First-principles data

Within r2SCAN+U shifted to the HSE06 gap, CeFe2GeO6 (space group C2/m) is found to have a calculated offset of the absorption onset above the band gap of 0.13 eV, a photon energy hν at the 10 per micron onset of direct absorption of 3.48 eV, a direct absorption coefficient at 589 nm of 0.19 per μm and a maximum theoretical PV efficiency for a 0.5-micrometer-thick absorber (direct absorption only) of 16.3 %.
LaFeAl5 (space group P4/mmm) was studied in r²SCAN, where its reflectance dip wavelength equals 460 nm and its reflectivity at the dip equals 53 %.
Within r²SCAN, Ti3NbIn2 (space group P-3m1) is found to have a modulus of hydrostatic compression of 119 GPa.
Tl₂TbHoSe₄ (space group P2/m) was studied in HSE (remark: 4f levels left out), where its calculated min. direct gap equals 1.81 eV, its calculated band gap with SOC equals 1.64 eV and its calculated lowest direct bandgap including spin-orbit interaction equals 1.76 eV.